First-principles data

With r2SCAN+rVV10, we obtain for an In substitutional on Hg in tetragonal AgHg2AlS4 [I-42m] (on 1 of 8 sublattice sites) a substitution energy of -0.3 eV.

With DFT (PBEsol), we obtain for an Au substitutional on Ag in cubic Y2PdAg [Fm-3m] (on 1 of 8 sublattice sites) a substitution energy of -1.1 eV.

Calculations on Ga substituting for Hg (site 3 of 4) in CdHg2Te3 [Pm] (1 in 8) with SCAN+rVV10 (remark: doubtful: it includes the strain energy of another functional's geometry) yield a substitution energy of 0.2 eV.

With SG4, we obtain for Ta substituting for Rh in CsCl-type RhIn [Pm-3m] (1 in 16) a substitution energy of 2.4 eV.

Calculations on a Bi substitutional on Ga in chalcopyrite CuGaTe2 [I-42d] (on 1 of 8 sublattice sites) with SevenNet-0 (machine-learned potential) yield a substitution energy of 0.9 eV.

With HSE06 hybrid DFT, we obtain for a Ga substitutional on Sn in hexagonal Ni3Sn [P6_3/mmc] (on 1 of 6 sublattice sites) (remark: doubtful: it includes the strain energy of another functional's geometry) a substitution energy of -0.2 eV.

With HSE06 hybrid DFT, we obtain for Cr substituting for Mo (site 2 of 2) in Mo2Ru3Co3 [P-6m2] (1 in 6) a substitution energy of 1.8 eV.

With r2SCAN meta-GGA, we obtain for a Ga substitutional on Pt (next to 8 Al and 4 Pt) in tetragonal MnPt3Al2 [P4/mmm] (on 1 of 12 sublattice sites) a substitution energy of 2.2 eV.

With HSE06 hybrid DFT, we obtain for an In substitutional on Ga (site 3 of 3) in orthorhombic Sr2IrPt3Ga4 [C222] (on 1 of 12 sublattice sites) (remark: doubtful: it includes the strain energy of another functional's geometry) a substitution energy of 0.8 eV.

Calculations on W substituting for Pd in A15 V3Pd [Pm-3n] (1 in 8) with vdW-DF3-opt2 yield a substitution energy of 0.1 eV.

Calculations on an As substitutional on Se in monoclinic Sn4SeTe3 [P2/c] (on 1 of 4 sublattice sites) with TM (remark: doubtful: it includes the strain energy of another functional's geometry) yield a substitution energy of 0.7 eV.

With DFT (PBEsol), we obtain for an O substitutional on N in orthorhombic Li7AuN2 [Cmmm] (on 1 of 12 sublattice sites) a substitution energy of -4.3 eV.

Calculations on a W substitutional on Hf in tetragonal Mg2HfIn [P4/mmm] (on 1 of 8 sublattice sites) with BEEF-vdW yield a substitution energy of 2.0 eV.

With DFT (PBEsol), we obtain for Ti substituting for Na in Na [Im-3m] (1 in 32) (remark: doubtful) a substitution energy of 2.9 eV.

Calculations on an In substitutional on Mg in cubic MgRhPdZn [F-43m] (on 1 of 8 sublattice sites) with r2SCAN meta-GGA (remark: doubtful) yield a substitution energy of 0.1 eV.

With DFT (PBEsol), we obtain for a Mn substitutional on Pt in PtCoO2 delafossite (on 1 of 7 sublattice sites) a substitution energy of -0.9 eV.

With HSE06 hybrid DFT, we obtain for a Ta substitutional on W in tetragonal W4MoO12 [I4/mmm] (on 1 of 8 sublattice sites) (remark: doubtful: the cells may differ in a second way, such as a distortion that only some of them made, so their differences needn't come from the stated change) a substitution energy of -3.5 eV.

With MS-B86bl, we obtain for a Ge substitutional on Sb (next to 1 Al and 3 In) in trigonal InAl5P4Sb2 [P3m1] (on 1 of 6 sublattice sites) (remark: doubtful: it includes the strain energy of another functional's geometry) a substitution energy of -0.3 eV.

Calculations on a Zn substitutional on Al in tetragonal Pd3Al [P4/mbm] (on 1 of 8 sublattice sites) with r2SCAN meta-GGA yield a substitution energy of 1.3 eV.

With LAK, we obtain for an Ag substitutional on Mg in cubic MgO [Fm-3m] (on 1 of 16 sublattice sites) (remark: doubtful: it includes the strain energy of another functional's geometry) a substitution energy of 7.2 eV.

Calculations on Bi substituting for Te (site 2 of 3) in Mo4S2Se3Te3 [P1] (1 in 6) with r2SCAN+rVV10+SOC (remark: doubtful: it includes the strain energy of another functional's geometry) yield a substitution energy of 1.3 eV.

Calculations on a Fe substitutional on Cr (site 2 of 2) in rhombohedral MgCr4S8 [R-3m] (on 1 of 8 sublattice sites) with DFT-LDA (remark: doubtful: it includes the strain energy of another functional's geometry) yield a substitution energy of 0.6 eV.

Calculations on a Zr substitutional on Al in beta1-Cu3Al (on 1 of 8 sublattice sites) with r2SCAN meta-GGA yield a substitution energy of 1.3 eV.

Calculations on a Sb substitutional on Si in tetragonal Mg2SnSiN4 [I-4] (-1.5% biaxial strain in the (001) plane, 1/4 doping) with PET-OMat-S (machine-learned potential) yield a substitution energy of 4.5 eV.